Computed values

ωB97M(2) with measured sublimation enthalpies gives the reaction IrCp(CO)2(g) + 25/4 O2(g) → Ir(s) + 5 CO2(g) + 2 CO(g) + 5/2 H2O(g) (remark: the same calculation in ωB97M-V missed its lab check) a reaction enthalpy at 298 K of -26.03 eV.
ωB97M-V with measured sublimation enthalpies and rev-vdW-DF2's formation energy of the solid predicts that the overall reaction WO2Cl2 (g) + 5SiH2Cl2 (g) → WSi2 (s) + SiCl2 (g) + 2SiO (g) + 10HCl (g) (remark: this method missed its lab check) has a reaction enthalpy at 298 K of 8.91 eV.
ωB97M(2) with measured sublimation enthalpies gives the reaction Mo((CH3)3CN)2(N(CH3)2)2(g) + 2 BH3(g) → Mo(s) + 2 BH2N(CH3)2(g) + 8/3 CH3CHCH2(g) + 2 H2(g) + N2(g) (remark: the same calculation in ωB97M-V missed its lab check) a reaction enthalpy at 298 K of -1.90 eV.
ωB97M-V with measured sublimation enthalpies and rev-vdW-DF2's formation energy of the solid predicts that the reaction Ru(tmm)(CO)3(g) + 2 SiH3Cl(g) → RuSi(s) + SiCl2(g) + 2 C2H4(g) + 3 CO(g) + 2 H2(g) (tmm: trimethylenemethane) (remark: this method missed its lab check) has a reaction enthalpy at 298 K of 1.18 eV.
ωB97M(2) with measured sublimation enthalpies predicts that the reaction Ru(MeCp)2(g) + 24 N2O(g) → Ru(s) + 12 CO2(g) + 7 H2(g) + 24 N2(g) (remark: the same calculation in ωB97M-V missed its lab check) has a reaction enthalpy at 298 K of -70.46 eV.
ωB97M(2) with measured sublimation enthalpies gives the reaction Ta((CH3)3CN)(N(CH3)2)3(g) → Ta(s) + CH3C(CH2)CH3(g) + 3 CH3NCH2(g) + 2 H2(g) + 1/2 N2(g) (remark: the same calculation in ωB97M-V missed its lab check) a reaction enthalpy at 298 K of 5.37 eV.
ωB97M(2) with measured sublimation enthalpies and rev-vdW-DF2's formation energy of the solid gives the reaction Ni(dmap)2(g) + 2/3 Si3H8(g) → NiSi2(s) + 2 CH3N(CH3)CH2C(CH3)O(g) + 11/3 H2(g) (dmap: 1-dimethylamino-2-propoxide) (remark: the same calculation in ωB97M-V missed its lab check) a reaction enthalpy at 298 K of -0.01 eV.
ωB97M-V with measured sublimation enthalpies predicts that the reaction Ni(dmap)2(g) + H2(g) → Ni(s) + 2 CH3CHCHN(CH3)CH3(g) + 2 H2O(g) (dmap: 1-dimethylamino-2-propoxide) (remark: this method missed its lab check) has a reaction enthalpy at 298 K of 0.01 eV.
ωB97M(2) with measured sublimation enthalpies and rev-vdW-DF2's formation energy of the solid gives the reaction Ni(PF3)4(g) + 2 Al(CH3)2Cl(g) + 3/2 H2(g) → NiAl(s) + Al(CH3)Cl2(g) + 4 PF3(g) + 3 CH4(g) (remark: the same calculation in ωB97M-V missed its lab check) a reaction enthalpy at 298 K of 0.88 eV.
ωB97M(2) with measured sublimation enthalpies and rev-vdW-DF2's formation energy of the solid gives the reaction TiI4(g) + 4 SiH2Cl2(g) → TiSi2(s) + 2 SiCl2(g) + 4 HCl(g) + 4 HI(g), per TiI4 consumed (remark: the same calculation in ωB97M-V missed its lab check) a reaction enthalpy at 298 K of 8.29 eV.
ωB97M-V with measured sublimation enthalpies and rev-vdW-DF2's formation energy of the solid gives the reaction 1/2 [CoCl2]2(g) + 3 Si2Cl6(g) → CoSi(s) + 5 SiCl4(g) (remark: this method missed its lab check) a reaction enthalpy at 298 K of -3.61 eV.
ωB97M-V with measured sublimation enthalpies and rev-vdW-DF2's formation energy of the solid predicts that the reaction [RuCl2(CO)3]2(g) + 13 SiH2Cl2(g) → Ru2Si3(s) + 10 SiHCl3(g) + 6 CO(g) + 8 H2(g) (remark: this method missed its lab check) has a reaction enthalpy at 298 K of -3.59 eV.
ωB97M(2) with measured sublimation enthalpies and rev-vdW-DF2's formation energy of the solid gives the reaction MoH2Cp2(g) + 2 SiH3CH3(g) → MoSi2(s) + 6 C2H2(g) + 6 H2(g) (remark: the same calculation in ωB97M-V missed its lab check) a reaction enthalpy at 298 K of 11.52 eV.
CCSD(T) with measured sublimation enthalpies and rev-vdW-DF2's formation energy of the solid predicts that the reaction 2 Ni(tmeda)Cl2(g) + SiH4(g) → Ni2Si(s) + 2 tmeda(g) + 4 HCl(g) (tmeda: tetramethylethylenediamine) has a reaction enthalpy at 298 K of 1.05 eV.
ωB97M(2) with measured sublimation enthalpies and rev-vdW-DF2's formation energy of the solid predicts that the reaction Ti(C6H6)2(g) + 3/2 [Al(N(CH3)2)3]2(g) → Al3Ti(s) + 2 C6H6(g) + 9 CH3NCH2(g) + 9/2 H2(g) (remark: the same calculation in ωB97M-V missed its lab check) has a reaction enthalpy at 298 K of 14.11 eV.
ωB97M-V with measured sublimation enthalpies predicts that the reaction RhCp(CO)2(g) + 5/4 O2(g) → Rh(s) + 3/4 CpH(g) + CO2(g) + 9/4 CO(g) + 1/4 H2O(g) (remark: this method missed its lab check) has a reaction enthalpy at 298 K of -4.94 eV.
ωB97M-V with measured sublimation enthalpies and rev-vdW-DF2's formation energy of the solid predicts that the reaction TiI4(g) + 3/5 [AlI3]2(g) + 7/2 H2(g) → TiAl(s) + 1/5 AlI3(g) + 7 HI(g) (remark: this method missed its lab check) has a reaction enthalpy at 298 K of 5.66 eV.
ωB97M(2) with measured sublimation enthalpies and rev-vdW-DF2's formation energy of the solid gives the reaction Cu(hfac)2(g) + 8/3 Al(CH3)3(g) → CuAl2(s) + 2/3 Al(hfac)(CH3)2(g) + 4/3 CF2CCHCCF(g) + 8/3 CO(g) + 4 CH4(g) + 4 HF(g) (hfac: hexafluoroacetylacetonate) (remark: the same calculation in ωB97M-V missed its lab check) a reaction enthalpy at 298 K of 3.20 eV.
ωB97M-V with measured sublimation enthalpies and rev-vdW-DF2's formation energy of the solid predicts that the reaction 1/2 [CoCl2]2(g) + 5/2 SiH3N(CH3)2(g) → CoSi2(s) + 1/2 SiCl4(g) + 5/2 HN(CH3)2(g) + 5/2 H2(g) (remark: this method missed its lab check) has a reaction enthalpy at 298 K of -2.72 eV.
CCSD(T) with measured sublimation enthalpies and rev-vdW-DF2's formation energy of the solid gives the reaction Ta(CH3)3Cl2(g) + 2 SiCl4(g) + 13/2 H2(g) → TaSi2(s) + 3 CH4(g) + 10 HCl(g) a reaction enthalpy at 298 K of 3.32 eV.
ωB97M(2) with measured sublimation enthalpies and rev-vdW-DF2's formation energy of the solid gives the reaction 3 Ir(C2H4)2Cp(g) + 5 SiH3N(CH3)2(g) → Ir3Si5(s) + 3 CpH(g) + 17/2 C2H4(g) + 5 HCN(g) + 27/2 H2(g) (remark: the same calculation in ωB97M-V missed its lab check) a reaction enthalpy at 298 K of 8.25 eV.
CCSD(T) with measured sublimation enthalpies and rev-vdW-DF2's formation energy of the solid gives the reaction RhH(PF3)4(g) + 1/2 Si2H6(g) → RhSi(s) + 4 PF3(g) + 2 H2(g) a reaction enthalpy at 298 K of -0.07 eV.
ωB97M(2) with measured sublimation enthalpies and rev-vdW-DF2's formation energy of the solid gives the reaction Ru(acac)2(CO)2(g) + AlCl3(g) + 5/2 H2(g) → RuAl(s) + 2 CH3CCC(CH3)O(g) + 2 CO(g) + 3 HCl(g) + 2 H2O(g) (acac: acetylacetonate) (remark: the same calculation in ωB97M-V missed its lab check) a reaction enthalpy at 298 K of 6.96 eV.
ωB97M-V with measured sublimation enthalpies gives the reaction 1/3 [CuCl]3(g) + 1/3 NH3(g) → Cu(s) + 1/6 N2(g) + HCl(g) (remark: this method missed its lab check) a reaction enthalpy at 298 K of 0.14 eV.
ωB97M-V with measured sublimation enthalpies and rev-vdW-DF2's formation energy of the solid predicts that the reaction 2 [Al(N(CH3)2)3]2(g) + TiCl4(g) → TiAl2(s) + 2 Al(N(CH3)2)Cl2(g) + 10 CH3NCH2(g) + 5 H2(g) (remark: this method missed its lab check) has a reaction enthalpy at 298 K of 16.20 eV.
ωB97M(2) with measured sublimation enthalpies and rev-vdW-DF2's formation energy of the solid predicts that the reaction Ta((CH3)3CN)(N(CH3)2)3(g) + 3 Al(CH3)3(g) → Al3Ta(s) + CH3C(CH2)CH3(g) + 3 CH3NCH2(g) + 4 C2H4(g) + HCN(g) + 7 H2(g) (remark: the same calculation in ωB97M-V missed its lab check) has a reaction enthalpy at 298 K of 9.90 eV.